Q: What does r²SCAN+U give for SrV2O4 (space group I41/amd)?
A: The heat of formation is -2.63 eV atom⁻¹.

Q: What does r²SCAN+rVV10 give for Mn₂NbSi (space group No. 225)?
A: The calculated band gap is 0.00 eV.

Task: estimate the HSE06 result for NaLiLu₂(NO₃)₈ (space group No. 1).
Answer: ΔE vs. competing phases -2 meV/atom

Task: estimate the r²SCAN+D4 result for C₁₄H₆N₆Se (space group No. 2).
Answer: heat of formation 0.15 eV atom⁻¹